DFT results

Task: estimate the r²SCAN result for CaLaRh5As2 [P4/mmm].
Answer: volume-normalized absorption cross section of a small nanosphere in water (400–700 nm) 20 μm²/μm³ and volume-normalized absorption cross section of a small nanosphere in water (700–1350 nm) 4.1 μm²/μm³

Q: What does r²SCAN give for RbAu2In2 [C2/m]?
A: The volume-normalized absorption cross section of a small nanosphere in water (400–700 nm) is 27 μm²/μm³ and the volume-normalized absorption cross section of a small nanosphere in water (700–1350 nm) is 5.6 μm²/μm³.

Task: estimate the r²SCAN result for Ba3Rh2In4 [C2/m].
Answer: volume-normalized absorption cross section of a small nanosphere in water (400–700 nm) 25 μm²/μm³ and volume-normalized absorption cross section of a small nanosphere in water (700–1350 nm) 6.8 μm²/μm³

Q: What does r²SCAN give for Y3Ir2In [P4/mmm]?
A: The volume-normalized absorption cross section of a small nanosphere in water (400–700 nm) is 20 μm²/μm³ and the volume-normalized absorption cross section of a small nanosphere in water (700–1350 nm) is 6.7 μm²/μm³.

Q: What does r²SCAN give for Sc6BBi2 [Fm-3m]?
A: The volume-normalized absorption cross section of a small nanosphere in water (400–700 nm) is 14 μm²/μm³ and the volume-normalized absorption cross section of a small nanosphere in water (700–1350 nm) is 6.3 μm²/μm³.

Q: What does r²SCAN give for YAu3Ga2 [C2/m]?
A: The volume-normalized absorption cross section of a small nanosphere in water (400–700 nm) is 17 μm²/μm³ and the volume-normalized absorption cross section of a small nanosphere in water (700–1350 nm) is 4.0 μm²/μm³.

Task: estimate the r²SCAN result for RuO3 [P6322].
Answer: volume-normalized absorption cross section of a small nanosphere in water (400–700 nm) 21 μm²/μm³ and volume-normalized absorption cross section of a small nanosphere in water (700–1350 nm) 5.5 μm²/μm³

Q: What does r²SCAN give for TiTaPd2 [P4/mmm]?
A: The volume-normalized absorption cross section of a small nanosphere in water (400–700 nm) is 18 μm²/μm³ and the volume-normalized absorption cross section of a small nanosphere in water (700–1350 nm) is 4.3 μm²/μm³.

Task: estimate the r²SCAN result for Hf3Ni2Rh [Cmmm].
Answer: volume-normalized absorption cross section of a small nanosphere in water (400–700 nm) 17 μm²/μm³ and volume-normalized absorption cross section of a small nanosphere in water (700–1350 nm) 6.2 μm²/μm³

Task: estimate the r²SCAN result for Ag2InGa2 [C2/m].
Answer: volume-normalized absorption cross section of a small nanosphere in water (400–700 nm) 8.8 μm²/μm³ and volume-normalized absorption cross section of a small nanosphere in water (700–1350 nm) 3.3 μm²/μm³

Q: What does r²SCAN give for YbMgGe [Pnma]?
A: The volume-normalized absorption cross section of a small nanosphere in water (400–700 nm) is 10 μm²/μm³ and the volume-normalized absorption cross section of a small nanosphere in water (700–1350 nm) is 4.0 μm²/μm³.

Q: What does r²SCAN give for Hf6Sn2As [P-62m]?
A: The volume-normalized absorption cross section of a small nanosphere in water (400–700 nm) is 16 μm²/μm³ and the volume-normalized absorption cross section of a small nanosphere in water (700–1350 nm) is 4.0 μm²/μm³.